First-principles data

* wurtzite ZnO (P63mc), vacancy of O next to a vacancy of O, charge +1, spin 1/2, about C1 symmetry, nucleus: Zn with 3 O at 1.93 Å, 3.3 Å from the atom with the most spin: DD-PBE0 on HSE06 geometries (remark: this charge is never the stable one; the isotropic part lacks core polarization) isotropic hyperfine coupling constant of ⁶⁷Zn 65.4 MHz, axial hyperfine parameter b(⁶⁷Zn) (where A∥ = a + 2b) 5.63 MHz
* gas-phase ion-pair formation e⁻ + PtMe3(OH) → PtMe2(OH)⁻ + CH3⁺ + e⁻: r²SCAN-D4//ωB97X-D3(BJ) (remark: not checked against measurements) thermochemical threshold at 0 K 10.07 eV